DFT results

am-InGaZnO4, O atom (bonded to 3 In and 1 Zn; to 2 In and 1 Zn without the defect; 3.86 Å from the defect) at an O vacancy (charge 0; the missing O was bonded to 2 Ga and 1 Zn; nearest metals In at 2.1 Å, Zn at 2.1 Å, Ga at 2.2 Å, Ga at 2.9 Å and In at 3.2 Å) by DFT-r2SCAN (remark: not checked against measurements; a learned potential made the glass; with the core hole its sign may differ) → initial-state O 1s binding-energy shift (relative to its element's mean in the defect-free film) -0.39 eV, initial-state O 1s binding-energy shift (relative to the same atom without the defect) 0.07 eV